Computed values

formula  system  functional  remark  result
the reaction cyclo[CH(CH2CH3)CH2CH2CH2CH2]* → cyclo[C(CH2CH3)CH2CH2CH2CH2]* + H* on Al/Co-terminated CoAl(110)  -  harmonic transition-state theory on rev-vdW-DF2  this method missed its lab check on barriers  log10 of the forward rate constant in s⁻¹ (200 °C) 3.7; log10 of the forward rate constant in s⁻¹ (300 °C) 5.2; log10 of the forward rate constant in s⁻¹ (400 °C) 6.3; log10 of the backward rate constant in s⁻¹ (300 °C, per site at unit coverages) 7.7; log10 of the reaction probability per collision from the gas (300 °C) -5.6
gas-phase ligand exchange Pt(acac)2 + BH3 → PtH(acac) + BH2OC(CH3)(CHC(CH3)(O))  acac: acetylacetonate  ωB97M-V//ωB97X-D3(BJ)  -  Eckart tunneling factor at the highest transition state (100 °C) 1.1; Eckart tunneling factor at the highest transition state (200 °C) 1; Eckart tunneling factor at the highest transition state (300 °C) 1; Eckart tunneling factor at the highest transition state (400 °C) 1